First-principles data

Compound  Space group  Case  Functional  Remark  Result
reaction Ir(CH2CHCH2)(CO)3(g) + 19/4 O2(g) → Ir(s) + 6 CO2(g) + 2 H2(g) + 1/2 H2O(g)  -  -  r2SCAN+rVV10//rev-vdW-DF2  this method missed its lab check, putting depositions too far uphill  electronic reaction energy -20.55 eV; reaction free energy with each gas at 1 bar (200 °C) -21.92 eV; reaction free energy with each gas at 1 bar (300 °C) -22.17 eV; reaction free energy with each gas at 1 bar (400 °C) -22.42 eV
CH3OH* → CH2OH* + H* on Ru(10-15) precovered with 8.9 CO/nm²  -  simulation cell of 1.35 nm² in the surface plane  RPBE//rev-vdW-DF2  the barrier may be too high, as the path starts above the reactants' lowest state; the layer rearranges into a higher form than its reference, and a lower one may exist; the search may have missed a lower arrangement of the layer; any barrier to entering the layer is left out  energy of the transition state relative to the gas-phase reactant 1.24 eV
bare W(110)  -  S atom (bonded to H and C, and to 2 W of the surface) of intact adsorbed BuSH, coverage 0.88 per nm²  r2SCAN ΔSCF on r2SCAN+rVV10 geometries  its lab check passed, but had no case like this; at best metastable, as a reacted form is lower  core-level S 2p3/2 binding energy (from the Fermi level, calibrated to one measured line) 164.08 eV
bare Co(0001)  -  N atom (bonded to 2 H and C, and to Co of the surface) of intact adsorbed BuNH2, coverage 1.19 per nm²  r2SCAN+rVV10  -  bond length N-H 1.02 Å; bond length N-C 1.48 Å; bond length N-Co (to the surface) 2.10 Å; height above the adsorbate-free surface's top heavy atom 2.3 Å
AuAl2  Fm-3m, cubic  Ar bound to the Au vacancy, Ar adjacent to 8 Al, incl. Au vacancy formation, μ_Ar from Ar(g), μ_Au from pure Au  DFT-r2SCAN  not checked against measurements  solution energy (without zero-point energy) 7.03 eV; solution energy (with zero-point energy) 7.06 eV
the reaction CpH* → (Cp)* + H* on Cu(111)  -  -  rev-vdW-DF2  -  C-H distance in the transition state (breaking bond) 1.50 Å; magnitude of the transition state's imaginary frequency (rigid slab) 1123 cm-1; net Bader charge on the adsorbate in the transition state -0.26 e; zero-point correction to the forward barrier -0.18 eV
aqueous cleavage of the Ge-Ge bond of GeH3-GeH3 (a cluster model of germanium) by water (helped by H3PO4)  -  explicit solvation by 3 extra waters, 1 molar etchant, direct channel, not via an adduct  r2SCAN-D4/SMD//B3LYP-D4  this method missed its lab check; ωB97M-V's barriers for Ge and SiGe are far above those from measured etch rates  Gibbs energy barrier at 25 °C (largest rise from the reactants or any minimum reached first) 169.2 kJ/mol; log10 of the Eyring rate per bond in s⁻¹ (25 °C, 1 mol/L of etchant) -16.8
the gas-phase protolysis Zr(N(CH3)2)4 + HCOOH → Zr(N(CH3)2)3(HCOO) + HN(CH3)2  -  -  PW6B95-D3(BJ)//ωB97X-D3(BJ)  the same calculation in ωB97M-V missed its lab check on transition metals' reaction enthalpies  reaction enthalpy at 298 K -109.2 kJ/mol
amorphous Ga-Zn oxide (Ga:Zn = 1:1)  -  O atom (bonded to 3 Zn; 3.08 Å from the defect) at an O vacancy holding one H (charge +1; as H on metal; the missing O was bonded to 2 Ga and 1 Zn; nearest metals Ga at 1.8 Å, Zn at 2.0 Å, Ga at 2.8 Å, Ga at 3.5 Å and Ga at 3.6 Å)  LAK on r2SCAN geometries  such values missed their lab check; a learned potential made the glass  quadrupole coupling C_Q of ¹⁷O 2.94 MHz
gaseous CoBr(CO)2  -  name: bromodicarbonylcobalt  binary-encounter-Bethe (BEB) theory on Hartree-Fock orbitals with an ωB97M-V threshold  not checked against measurements  total electron-impact ionization cross section at 10 eV 0.169 Å²; total electron-impact ionization cross section at 12 eV 0.893 Å²; total electron-impact ionization cross section at 15 eV 2.26 Å²
interstitial O near the interface of Al2O3 on cation-terminated In0.5Ga0.5As(001)  -  6.0 Å into the In0.5Ga0.5As from interface 2, the lower cation-terminated (001) face of In0.5Ga0.5As against Al2O3, bonded to 1 As + 1 Ga + 1 In at charge +2, bonded to 2 Ga + 2 In at charge -2  DFT-r2SCAN  one site in one model; its depth differs with its charge; the same calculation in HSE06 missed its lab check  effective correlation energy U (charge +1) -0.21 eV
bare InP(110) surface  -  reaction H2 → H* + H* (dissociative adsorption), 1.47 nm² slab cell  transition-state theory on HSE06-D3(BJ)//r2SCAN+rVV10  r2SCAN+rVV10 missed its lab check on barriers  log10 of the rate of crossing the barrier in s⁻¹ (from the gas at 1 Torr, per free site, 100 °C) -14.3; log10 of the rate of crossing the barrier in s⁻¹ (from the gas at 1 Torr, per free site, 200 °C) -10.4; log10 of the rate of crossing the barrier in s⁻¹ (from the gas at 1 Torr, per free site, 300 °C) -7.9; log10 of the rate of crossing the barrier in s⁻¹ (from the gas at 1 Torr, per free site, 400 °C) -6.1
rock-salt ZnO co-doped with 4.17 at.% Na and 4.17 at.% Ga (cation basis)  -  zero pressure, one Zn44Na2Ga2O48 SQS  DFT-PBEsol  not checked against measurements  lattice constant a 4.272 Å
a free-standing (111) film of 5 cation layers cut from cubic (Fm-3m) HfO2  -  with 1 HF taken up on each face per 44 Å² cell  r2SCAN+rVV10  not checked against measurements; the film left that phase as it relaxed, and what it became depends on the search  mean bond length of F bound to 1 cation (at the surface) 1.94 Å; mean Bader charge of F bound to 1 cation (at the surface) -0.72 e; mean bond length of O bound to 3 cations (at the surface) 2.15 Å; mean Bader charge of O bound to 3 cations (at the surface) -1.32 e; mean bond length of O bound to 4 cations (at the surface) 2.21 Å; mean Bader charge of O bound to 4 cations (at the surface) -1.34 e
amorphous In-Ga-Zn oxide (In:Ga:Zn = 2:3:1)  -  In atom (neighbours O at 2.09, 2.12, 2.12, 2.18 and 2.47 Å; nearest metal Ga at 3.00 Å; 5.31 Å from the defect) at an O vacancy holding one H (charge 0; as H on metal; the missing O was bonded to 1 In and 2 Ga; nearest metals Ga at 1.7 Å, In at 2.2 Å, Ga at 2.4 Å, Ga at 3.4 Å and Ga at 3.8 Å)  LAK on r2SCAN geometries  not checked against measurements; a learned potential made the glass; the isotropic part lacks core polarization; this form is never the stable one in HSE06  isotropic ¹¹⁵In hyperfine coupling 709 MHz; principal ¹¹⁵In hyperfine value (smallest in size) 668 MHz; principal ¹¹⁵In hyperfine value (middle in size) 671 MHz; principal ¹¹⁵In hyperfine value (largest in size) 787 MHz
non-crystalline In–Ga–Zn oxide with [In]:[Ga]:[Zn] = 5:1:6  -  O atom (neighbours Zn at 2.04 Å (which has 4 O), In at 2.11 Å (6 O), In at 2.30 Å (6 O), In at 2.36 Å (6 O)), sample 7, generated by quenching, no defect introduced, smeared by 1 eV, energy axis anchored to the peak position measured for ZnO  r2SCAN with half a core hole  such values missed their lab check; a learned potential made the glass  onset of the O K-edge absorption (where the cross-section reaches 0.25 Mb) 531.17 eV; centroid of the O K-edge absorption (over 528 to 548 eV) 538.15 eV; peak energy of the O K-edge absorption (1st of 2 peaks) 533.2 eV; peak energy of the O K-edge absorption (2nd of 2 peaks) 537.0 eV